TiO2:Gd (rutile, 2 Gd_Ti + 1 V_O in 12 f.u.), lowest arrangement found, stress-free, space group P1, the ideal rutile cell's axes a ≤ b, single domain at 0 K and fixed strain by r²SCAN+rVV10 with PBEsol's Born charges and ε∞ (remark: this method missed its lab check; the rutile cell is partly reconstructed; the rutile cell can't hold a distortion that may lower it; the cell is polar, so this may be a frozen ferroelectric's response; undoped rutile TiO2 comes out much too soft) -> ⟨εs⟩ 46.1, total (electronic + ionic) dielectric constant along a 32.2, b-axis static dielectric constant 34.9, static relative permittivity along the c axis 71.2
otherwise clean Si(001)-2×1 at ε∥ = +1.5%, reaction SiH2Cl* → SiH2* + Cl* (decomposition of an adsorbed fragment; the group's Cl moves to a surface Si atom that is three or more bonds from its site, and its Si atom bonds to a surface Si atom that is two bonds from its site) at the two atoms of one dimer (Si-SiH2Cl and Si-Cl), 2.44 nm² cell by transition-state theory on r²SCAN+rVV10 (remark: this method missed its lab check on barriers; a bare dimer is flat rather than buckled in some state; on this stretched face a flat dimer may be lower; the path was followed in a higher electronic state) -> log10 kIS→TS (k in s⁻¹, IS = start of the path) at 400 °C 5.8, log10 kIS→TS (k in s⁻¹, IS = start of the path) at 600 °C 7.2, log10 kIS→TS (k in s⁻¹, IS = start of the path) at 800 °C 8.1, log10 kIS→TS (k in s⁻¹, IS = start of the path) at 1000 °C 8.8
low-density amorphous structure of InGaZnO4 at 5.24 grams per cubic centimetre, In atom (bonded to 5 O; 3.54 Å from the defect) at interstitial H (charge -1; as H on metal; nearest metals Ga at 1.6 Å, In at 2.7 Å, Ga at 2.7 Å, Ga at 2.9 Å and Zn at 2.9 Å) by LAK on r²SCAN geometries (remark: such values missed their lab check, which had only other elements; a learned potential made the glass; usually not the lowest form at this charge; the sign means little, as η is near 1) -> QCC C_Q for In-115 -86 MHz
InGaZnO4 (R3m) with Si on 25% of the In sites (3.1×10²¹ cm⁻³), crystal with Ga and Zn in separate layers, periodic array of neutral dopants, at the undoped r2SCAN lattice, no spin-orbit coupling by LAK on r²SCAN geometries (remark: the same calculation in HSE06 missed its lab check) -> Burstein–Moss shift of the undoped host at the same electron concentration in the rigid-band approximation 1.960 eV, optical mass m_opt of the unperturbed host bands filled to the same electron concentration 0.646 m0, unscreened plasma frequency ħω_p (rigid-band model of the undoped host, same electron density) 2.56 eV
isolated slab with 3 metal-atom layers built from bulk ferroelectric Pca21 HfO2 in the (001) orientation, polar axis c, with 1 × (OH⁻ added on the positive face and H⁺ added on the negative face) per 26 Å² cell by r²SCAN+rVV10 (remark: not checked against measurements; sensitive to the arrangement of H) -> vacuum level of the positively polarized surface relative to the negatively polarized surface -0.25 eV, ionization energy shift with respect to the bare film (referenced to the bulk band edge, average of both faces) -0.56 eV
wurtzite Al0.67Sc0.33N(0001) film sandwiched between two Rh(110) electrodes under short-circuit boundary conditions, 8 cation planes thick, ordered alloy with zigzag chains of the rarer cation, fcc Rh strained to fit the film, abrupt single-domain model, planes counted from the interface that the polarization points away from by r²SCAN+rVV10 (remark: not checked against measurements; the electrode is strained by up to 5.0%) -> Fermi-level density of states of cation layer 7 0.0083 per eV per cation, Fermi-level density of states of cation layer 8 0.035 per eV per cation
Ga-doped wurtzite Al0.83Sc0.17N with Ga on 16.7% of cation sites, stress-free, one quasi-random Al32Sc8Ga8N48 cell, single domain by HSE06 (remark: the same calculation in r2SCAN+rVV10 missed its lab check) -> piezoelectric charge constant d33 8.9 pm/V, piezoelectric charge constant d31 -3.5 pm/V, piezoelectric charge constant d15 -2.8 pm/V, d33,f of a substrate-clamped film along the c axis 6.00 pm/V
a-Ga-Zn-O (cation ratio Ga:Zn = 5:1), O atom (bonded to 2 Ga and 1 Zn at 1.79 to 2.05 Å), defect-free, quenched sample 2 by LAK on r²SCAN geometries (remark: such values missed their lab check; a learned potential made the glass) -> C_Q(¹⁷O) 4.96 MHz
cubic Y2O3, carbon substituting for yttrium, on the 24d site with 6 O neighbours at a mean 2.28 Å, with the pure elements as reservoirs by HSE06 (remark: a hybrid suits this metal reservoir poorly; not checked against measurements) -> defect formation energy at mid-gap 8.64 eV, most stable charge state with the Fermi level at midgap 1 e, charge-state +1 formation energy (EF at the VB maximum) 5.81 eV, charge-state -1 formation energy (EF at the VB maximum) 13.25 eV, charge-state -2 formation energy (EF at the VB maximum) 18.46 eV, charge-state -3 formation energy (EF at the VB maximum) 23.70 eV
attack of the F⁻ ion on SiH(SiH3)2–Cl (a cluster mimicking halogen-etched silicon) with Si–Cl bond cleavage under aqueous conditions, 3 further explicit waters, etchant at 1 mol/L, associative path by DLPNO-CCSD(T)/CBS//B3LYP-D4 plus ωB97M-V/SMD solvation (remark: this method missed its lab check; the change with temperature is unreliable; rough, as its top isn't a saddle) -> base-10 logarithm of the per-bond Eyring rate in s⁻¹ at 80 °C and an etchant concentration of 1 mol L⁻¹ 6.1
β-phase Si3N4(0001) with surface densities of 6.0 nm⁻² for fluorine and 6.0 nm⁻² for NH, ligand transfer F* + Sn(acac)2 → acac* + SnF(acac), which hands acac to a top Si atom (originally bonded to 3 N and 1 F), 1.50 nm² cell by r²SCAN+rVV10 (remark: not checked against measurements; the product has a lower form) -> overall reaction energy, separated reactants to separated products 0.82 eV, desorption energy of the gaseous reaction product 1.09 eV
aqueous cleavage of the Si-C bond of Si(OH)3-CH2NH2 (a cluster model of a low-k film, as made or after a plasma) by OH⁻, 3 further explicit waters, etchant at 1 mol/L, associative path by ωB97M-V/C-PCM//B3LYP-D4 (remark: this method missed its lab check) -> overall free-energy barrier ΔG‡ (25 °C, largest climb from the reactants or any earlier minimum) 103.6 kJ/mol, base-10 logarithm of the per-bond Eyring rate in s⁻¹ at 25 °C and an etchant concentration of 1 mol L⁻¹ -5.4